DFT results

When the (110) surface of Fe3CoPt4 (P4/mmm) (9.5 Å film) is calculated with HSE06 (remark: doubtful: the cells may be in different spin or electronic states, so their differences needn't come from the stated change), the density of states within about 0.2 eV of the Fermi level is 0.320 states/eV per atom, the spin polarisation near the Fermi level is -39.93 % and the largest spin moment on one atom is 3.654 μB. We ran LDA on tantalum at the titanium position in ZrTi2Te6 (P-31m, trigonal) (1/6 substitution) (remark: doubtful: it includes the strain energy of another functional's geometry) and found that its substitution energy is 1.37 eV. When VCrRuGa (F-43m) is calculated with PBEsol (remark: doubtful), the lattice constant a is 5.934 Å, the density is 8.701 g/cm³, the mean distance to the nearest neighbour is 2.570 Å and the shortest distance between two atoms is 2.570 Å. When In substituting for Mo (site 4 of 4) in Mo2S3Te (Pmm2) (1 in 8) is calculated with r2SCAN+rVV10, the lattice constant a is 3.347 Å, the lattice constant b is 12.85 Å, the lattice constant c is 5.775 Å, the mean distance from the doped site to its 6 nearest neighbours is 2.571 Å and the change in volume per atom is 3.100 %. We ran PBEsol on lead at the silicon position in Ti5Si2Bi (Fmmm, orthorhombic) (1/8 substitution) and found that its substitution energy is 2.69 eV. We ran r2SCAN+SOC on zirconium at the tantalum position in TaCoSi (F-43m, cubic) (1/8 substitution) and found that its substitution energy is 0.32 eV. When La5TlSe2S2 (Cm) is calculated with PET-MAD-S 1.6 (machine-learned potential), the transverse speed of sound in a polycrystal is 2.242 km/s and the elastic Debye temperature is 244.9 K. When NaICl2 (P6_3/mmc, hexagonal) is calculated with vdW-DF3-opt2 (remark: doubtful: it includes the strain energy of another functional's geometry), the energy of formation is -1.20 eV per atom. We ran HSE06 on a neutral vacancy on the barium sublattice in BaCu2O4 (I4_1/a, tetragonal) (28-site supercell) and found that its theoretical widest gap near the Fermi level is 0.889 eV, its theoretical gap between filled and empty levels is 0.000 eV, its net spin moment of the cell is 2 μB and its largest spin moment on one atom is 0.253 μB. We ran r2SCAN on sulfur at the germanium position in FeSi-type RuGe (1/16 substitution) and found that its net spin moment of the cell is 2 μB and its largest spin moment on one atom is 0.201 μB. When Sc3AsSe2 (C2/m, monoclinic) is calculated with r2SCAN+rVV10, the theoretical band gap is 0.00 eV. We ran HSE06 on a (101) film of WRh3Al2 (about 11 Å thick ({301} on the underlying tetragonal axes), with Ti for the outermost Al) and found that its work function is 3.66 eV.